Simulation summary

Q: What does rev-vdW-DF2 give for AlIn5P2As3Sb (space group No. 8) (remark: doubtful: it includes the strain energy of another functional's geometry)?
A: The mixing enthalpy with respect to Cm In6P2As3Sb and Cm Al6P2As3Sb is 13.85 meV/atom.

Q: What does DFT-r2SCAN give for Al5InP2As3Sb (space group No. 8)?
A: The mixing enthalpy with respect to Cm In6P2As3Sb and Cm Al6P2As3Sb is 16.25 meV/atom.